Calculations on gaseous Ag(PF3)⁻ (singlet, anion of: (trifluorophosphine)silver) with ωB97X-D3(BJ) yield a d(Ag–P) of 2.927 Å.

With ωB97X-D3(BJ), we obtain for gaseous Ag(PF3) (name: (trifluorophosphine)silver) a d(Ag–P) of 2.711 Å.